DFT results

| formula | case | theory | r(C–I) for the bond being broken [angstrom] | order of the breaking carbon-iodine bond from Mayer analysis | bond-forming Pt···C distance [angstrom] | MBO(Pt···C) for the bond being formed | bond-forming Pt···I distance [angstrom] | MBO(Pt···I) for the bond being formed |
|---|---|---|---|---|---|---|---|---|
| gas-phase oxidative-addition TS for Pt(CH₃)₂(CO) + CH₃CH₂I → Pt(C₂H₅)(CH₃)₂I(CO) | singlet reaction channel | ωB97X-D3(BJ) | 2.50 | 0.62 | 2.41 | 0.38 | 2.63 | 0.52 |